Computed values

La2RhIrGa [P4/nmm]; DFT-r2SCAN; interband ε2 (3 eV): 14; interband ε2 (5 eV): 6.9
BaFeN$_{3}$ [Pmc2$_{1}$, no. 26]; DFT-r2SCAN; electron density of states mass: 2.7 m_e; effective density of conduction states at 300 K: 1.1e+20 per cm³; distance to the next conduction band of its spin: 0.13 eV; hole mass: 2.1 m_e; hole density of states mass: 4.8 m_e; effective density of valence states at 300 K: 2.6e+20 per cm³